Task: estimate the HSE06 result for a (110) slab of Hf3SiN [Cmcm, No. 63] (9.6 Å film).
Answer: work function Φ 3.7 eV

Q: What does LDA give for the (001) surface of IrAg2Zn8 [Immm] (11.4 Å film)?
A: The work function Φ is 4.0 eV.

Q: What does PBEsol give for a (100) slab of Ir2Mg2Sr [I4/mmm, No. 139] (10.9 Å film)?
A: The work function Φ is 3.8 eV.

Q: What does rVV10 give for a two-dimensional (2D) nanosheet of SnVSe4?
A: The work function Φ is 5.6 eV.